Computed values

N dopant at the O site of amorphous In-Ga-O with cation ratio In:Ga = 1:2, oxygen position formerly bound to gallium at 1.93, 1.95 and 1.97 Å and indium at 2.15 Å, Fermi level at the bottom of the conduction band, relative to half a molecule each of N2 and O2 by HISS (remark: a learned potential made the glass; not checked against measurements, and a related check on crystals missed; one site in one model; may include the glass's own relaxation) => formation energy at charge -1 3.93 eV
Ti(CH3CH(CH3)O)2(NH3) adsorbed on N/Ti-terminated TiN(100) by r2SCAN+rVV10//rev-vdW-DF2 (remark: the same calculation in rev-vdW-DF2 missed its lab check) => formation energy relative to Ti(s), CH4(g), H2O(g), NH3(g) and H2(g) 0.00 eV
RuH2(PF3)/RuAl(100) (Al-terminated, Al precoverage 7.4 nm⁻²), supercell area of 1.07 nm² by rev-vdW-DF2 (remark: this method missed its lab check on clean surfaces) => formation energy taking Ru(s), HF(g), PH3(g) and H2(g) as the reference states -4.11 eV, change in adsorption energy relative to the clean surface (positive = weaker binding) -0.72 eV
CH3N(C)CH adsorbate on W(110) by optB88-vdW//rev-vdW-DF2 (remark: the same calculation in rev-vdW-DF2 missed its lab check) => formation energy (gas-phase references: CH4, NH3, H2) 2.38 eV
adsorbed TiHI3 on Al-terminated Al3Ti(110) by rev-vdW-DF2 (remark: this method missed its lab check) => formation energy relative to Ti(s), HI(g) and H2(g) -5.86 eV
SiH3 adsorbed on O-precovered Ru(0001) with 11.8 O atoms per nm², supercell area of 1.02 nm² by optB88-vdW//rev-vdW-DF2 (remark: the same calculation in rev-vdW-DF2 missed its lab check on clean surfaces) => formation energy w.r.t. SiH4(g) + H2(g) -0.72 eV, change in adsorption energy relative to the clean surface (positive = weaker binding) 1.65 eV
In_Al near the a-Al2O3/a-InGaZnO4 interface, 0.2 Å into the amorphous InGaZnO4 from interface 1, at a site bonded to 5 O, Fermi level at the VBM of amorphous InGaZnO4, against tetragonal In and fcc Al by HSE06 (remark: one site in one model; a hybrid's energy for a metal is a doubtful reference; not checked against measurements) => formation energy of the defect with charge q = +2 2.22 eV, formation energy of the defect with charge q = +1 3.92 eV, formation energy of the defect with charge q = 0 4.85 eV
adsorbed NbBr2 on Si-terminated NbSi2(10-12) by optB88-vdW//rev-vdW-DF2 (remark: the same calculation in rev-vdW-DF2 missed its lab check; the surface itself rearranges) => formation energy relative to Nb(s), HBr(g) and H2(g) -3.63 eV
surface-bound CHCHCHCHCC on silicon-terminated tetragonal WSi2(112) by r2SCAN+rVV10//rev-vdW-DF2 (remark: the same calculation in rev-vdW-DF2 missed its lab check; the surface itself rearranges) => formation energy w.r.t. CH4(g) + H2(g) 7.91 eV
cyclo[CH(O)CHCHCHCH] adsorbed on Rh(111) by RPBE//rev-vdW-DF2 (remark: the same calculation in rev-vdW-DF2 missed its lab check) => formation energy (gas-phase references: H2O, CH4, H2) 7.11 eV
single N-for-O substitution in an amorphous oxide with cation composition In:Ga:Zn = 1:4:1, O site, pre-defect bonds 1.83/1.87 Å to Ga and 2.25 Å to In, EF = EC, vs. ½N2 and ½O2 by DD-PBE0 (remark: a learned potential made the glass; not checked against measurements, and a related check on crystals missed; one site in one model) => formation energy at charge +1 6.78 eV, formation energy at charge -1 3.32 eV
adsorbed SiBrCl2 on Si-terminated TaSi2(10-12) by RPBE//rev-vdW-DF2 (remark: the same calculation in rev-vdW-DF2 missed its lab check; some starts fell apart, so it may be short-lived) => E_form using HCl, SiH4, HBr and H2 gases as references -2.15 eV